According to DFT (r2SCAN), a Ga atom (bonded to 4 O; 3.04 Å from the defect) at an O vacancy with one H 3.2 Å away (charge -1; as H on metal; the missing O was bonded to 3 In and 1 Ga; the metals nearest to the vacant site are Zn at 1.4 Å, In at 1.8 Å, In at 2.3 Å, Ga at 3.0 Å and Ga at 3.5 Å) in low-density a-InGaZnO4 (ρ = 5.53 g/cm³) (remark: not checked against measurements; a learned potential made the glass; metals trap two of the electrons, and in HSE06 such forms are almost never as stable as charge +1; includes a lasting rearrangement of the glass; without the cell's charged background, about 0.2 eV higher per unit of positive charge; with the core hole its sign may differ) has an initial-state Ga 1s binding energy relative to the average for gallium in the defect-free film of 0.60 eV and an initial-state gallium 1s core-electron binding energy minus that of the same atom without the defect of 0.06 eV. At the DFT (r2SCAN) level, a Ga atom (bonded to 4 O; 2.88 Å from the defect) at an O vacancy (charge +2; the missing O was bonded to 3 Ga; nearest metals Ga at 2.3 Å, Ga at 2.3 Å, Ga at 2.9 Å, Ga at 3.0 Å and Zn at 3.3 Å) in a-GaZnO (Ga:Zn = 5:1) (remark: not checked against measurements; a learned potential made the glass; includes a lasting rearrangement of the glass; without the cell's charged background, about 0.2 eV higher per unit of positive charge; with the core hole its sign may differ) shows an initial-state Ga 1s binding energy relative to the average for gallium in the defect-free film of 0.59 eV and an initial-state gallium 1s core-electron binding energy minus that of the same atom without the defect of 0.47 eV. According to DFT (r2SCAN), a Ga atom (bonded to 4 O; 3.94 Å from the defect) at interstitial H (charge +1; as a hydroxyl; nearest metals Ga at 2.3 Å, In at 2.6 Å, Ga at 2.7 Å, In at 2.9 Å and In at 2.9 Å) in a-InGaO (In:Ga = 1:5) (remark: not checked against measurements; a learned potential made the glass; without the cell's charged background, about 0.2 eV higher per unit of positive charge; with the core hole its sign may differ) has an initial-state Ga 1s binding energy relative to the average for gallium in the defect-free film of 0.18 eV and an initial-state gallium 1s core-electron binding energy minus that of the same atom without the defect of 0.12 eV. According to DFT (r2SCAN), a Ga atom (bonded to 4 O; 3.98 Å from the defect) at an O vacancy holding two H (charge +2; as one H on metal and a hydroxyl; the missing O was bonded to 2 In and 1 Zn; nearest metals In at 1.8 Å, Zn at 2.5 Å, Zn at 2.7 Å, In at 2.8 Å and Zn at 3.2 Å) in amorphous multicomponent oxide with In, Ga and Zn cations in a mole ratio of 2:1:2 (remark: not checked against measurements; a learned potential made the glass; the structure isn't a minimum in HSE06; includes a lasting rearrangement of the glass; without the cell's charged background, about 0.2 eV higher per unit of positive charge; with the core hole its sign may differ) has an initial-state Ga 1s binding energy relative to the average for gallium in the defect-free film of 0.05 eV and an initial-state gallium 1s core-electron binding energy minus that of the same atom without the defect of -0.06 eV. According to DFT (r2SCAN), a Ga atom (bonded to 4 O; 3.52 Å from the defect) at interstitial H (charge +1; as a hydroxyl; nearest metals Ga at 2.5 Å, Zn at 2.6 Å, In at 3.0 Å, Zn at 3.0 Å and Zn at 3.1 Å) in amorphous multicomponent oxide with In, Ga and Zn cations in a mole ratio of 1:3:6 (remark: not checked against measurements; a learned potential made the glass; without the cell's charged background, about 0.2 eV higher per unit of positive charge; with the core hole its sign may differ) has an initial-state Ga 1s binding energy relative to the average for gallium in the defect-free film of -0.06 eV and an initial-state gallium 1s core-electron binding energy minus that of the same atom without the defect of 0.07 eV. According to DFT (r2SCAN), a Ga atom (bonded to 4 O; 3.71 Å from the defect) at interstitial H (charge -1; as H on metal; nearest metals Ga at 1.6 Å, Zn at 2.1 Å, Zn at 2.8 Å, Ga at 2.9 Å and Zn at 3.5 Å) in a-GaZnO (Ga:Zn = 2:1) (remark: not checked against measurements; a learned potential made the glass; usually not the lowest form at this charge; includes a lasting rearrangement of the glass; without the cell's charged background, about 0.2 eV higher per unit of positive charge; with the core hole its sign may differ) has an initial-state Ga 1s binding energy relative to the average for gallium in the defect-free film of -0.47 eV and an initial-state gallium 1s core-electron binding energy minus that of the same atom without the defect of 0.00 eV. At the DFT (r2SCAN) level, a Ga atom (bonded to 5 O; 3.39 Å from the defect) at an O vacancy holding two H (charge 0; as two H on metals; the missing O was bonded to 2 Ga and 1 Zn; nearest metals Zn at 1.7 Å, Ga at 2.3 Å, Ga at 2.3 Å, Zn at 3.4 Å and Ga at 3.4 Å) in a-GaZnO (Ga:Zn = 1:2) (remark: not checked against measurements; a learned potential made the glass; with the core hole its sign may differ) shows an initial-state Ga 1s binding energy relative to the average for gallium in the defect-free film of 0.19 eV and an initial-state gallium 1s core-electron binding energy minus that of the same atom without the defect of 0.27 eV. At the DFT (r2SCAN) level, a Ga atom (bonded to 5 O; 3.57 Å from the defect) at interstitial H (charge +1; as a hydroxyl; nearest metals In at 2.5 Å, In at 2.7 Å, In at 2.9 Å, In at 3.2 Å and In at 3.3 Å) in a-InGaO (In:Ga = 3:1) (remark: not checked against measurements; a learned potential made the glass; without the cell's charged background, about 0.2 eV higher per unit of positive charge; with the core hole its sign may differ) shows an initial-state Ga 1s binding energy relative to the average for gallium in the defect-free film of 0.03 eV and an initial-state gallium 1s core-electron binding energy minus that of the same atom without the defect of -0.04 eV. At the DFT (r2SCAN) level, a Ga atom (with a share of the trapped electrons; neighbours O at 1.93, 1.94, 2.02 and 2.04 Å; nearest metal In at 2.80 Å; 3.29 Å from the defect) at interstitial H (charge -1; as a hydroxyl; nearest metals Ga at 2.5 Å, In at 2.7 Å, In at 2.8 Å, In at 3.0 Å and In at 3.1 Å) in a-InGaO (In:Ga = 2:1) (remark: not checked against measurements; a learned potential made the glass; it may ionize in a larger cell; metals trap two of the electrons, and in HSE06 such forms are almost never as stable as charge +1; includes a lasting rearrangement of the glass; without the cell's charged background, about 0.2 eV higher per unit of positive charge; with the core hole its sign may differ) shows an initial-state Ga 1s binding energy relative to the average for gallium in the defect-free film of 0.03 eV and an initial-state gallium 1s core-electron binding energy minus that of the same atom without the defect of -0.01 eV. According to DFT (r2SCAN), a Ga atom (with a share of the trapped electrons; neighbours O at 1.83 and 1.95 Å; H at 2.14 Å; nearest metal In at 2.68 Å; 2.06 Å from the defect) at an O vacancy holding one H (charge -1; as H on metal; the missing O was bonded to 3 Ga; nearest metals Ga at 1.5 Å, Ga at 2.1 Å, Ga at 2.4 Å, Ga at 3.7 Å and Ga at 3.8 Å) in amorphous multicomponent oxide with In, Ga and Zn cations in a mole ratio of 1:4:1 (remark: not checked against measurements; a learned potential made the glass; metals trap two of the electrons, and in HSE06 such forms are almost never as stable as charge +1; without the cell's charged background, about 0.2 eV higher per unit of positive charge; with the core hole its sign may differ) has an initial-state Ga 1s binding energy relative to the average for gallium in the defect-free film of 0.22 eV and an initial-state gallium 1s core-electron binding energy minus that of the same atom without the defect of 0.45 eV. According to DFT (r2SCAN), a Ga atom (bonded to 4 O; 3.87 Å from the defect) at interstitial H (charge -1; as H on metal; nearest metals In at 1.8 Å, Zn at 1.9 Å, Ga at 2.3 Å, In at 2.6 Å and In at 3.5 Å) in amorphous multicomponent oxide with In, Ga and Zn cations in a mole ratio of 2:3:1 (remark: not checked against measurements; a learned potential made the glass; usually not the lowest form at this charge; includes a lasting rearrangement of the glass; without the cell's charged background, about 0.2 eV higher per unit of positive charge; with the core hole its sign may differ) has an initial-state Ga 1s binding energy relative to the average for gallium in the defect-free film of 0.04 eV and an initial-state gallium 1s core-electron binding energy minus that of the same atom without the defect of -0.33 eV. According to DFT (r2SCAN), a Ga atom (bonded to 4 O; 3.20 Å from the defect) at interstitial H (charge -1; as H on metal; nearest metals Zn at 1.7 Å, Zn at 1.7 Å, Ga at 3.1 Å, Ga at 3.2 Å and Ga at 3.4 Å) in a-GaZnO (Ga:Zn = 1:1) (remark: not checked against measurements; a learned potential made the glass; usually not the lowest form at this charge; without the cell's charged background, about 0.2 eV higher per unit of positive charge; with the core hole its sign may differ) has an initial-state Ga 1s binding energy relative to the average for gallium in the defect-free film of -0.14 eV and an initial-state gallium 1s core-electron binding energy minus that of the same atom without the defect of -0.10 eV. According to DFT (r2SCAN), a Ga atom (with a share of the trapped electrons; neighbours O at 1.87, 1.94 and 1.99 Å; nearest metal Ga at 2.57 Å; 1.54 Å from the defect) at an O vacancy (charge 0; the missing O was bonded to 1 In and 2 Ga; nearest metals Ga at 1.4 Å, Ga at 1.5 Å, In at 3.3 Å, In at 3.4 Å and Ga at 3.5 Å) in amorphous multicomponent oxide with In, Ga and Zn cations in a mole ratio of 1:2:1 (remark: not checked against measurements; a learned potential made the glass; includes a lasting rearrangement of the glass; with the core hole its sign may differ) has an initial-state Ga 1s binding energy relative to the average for gallium in the defect-free film of 0.06 eV and an initial-state gallium 1s core-electron binding energy minus that of the same atom without the defect of 0.11 eV.